1. CsKNaLuF$_{6}$ [I$\bar{4}$]: DFT-HSE06 (remark: doubtful: the cell and its end members may not have kept one structure) energy of mixing from K2NaLuF6 and Cs2NaLuF6 in the I4/m structure 9.815 meV/atom